[PBEsol on r2SCAN geometries] Au-Al compound AuAl2 in Fm-3m, No. 225, Mg solute, rich limits from the elemental reference phases or the onset of spontaneous vacancy formation, neglecting secondary compound phases (remark: the same calculation in r2SCAN missed its lab check): Au-rich equilibrium activation enthalpy of diffusion via V_Al, with its most stable site as the zero of energy = 2.19 eV, equilibrium activation energy Q for diffusion via Al vacancies in the Al-rich limit, measured from its lowest-energy site = 2.87 eV
[RPBE on r2SCAN geometries] Rh-Al compound RhAl in Pm-3m, No. 221, Zn solute, rich limits from the elemental reference phases or the onset of spontaneous vacancy formation, neglecting secondary compound phases (remark: the same calculation in r2SCAN missed its lab check): Rh-rich equilibrium activation enthalpy of diffusion via V_Al, with its most stable site as the zero of energy = 1.98 eV, equilibrium activation energy Q for diffusion via Al vacancies in the Al-rich limit, measured from its lowest-energy site = 3.57 eV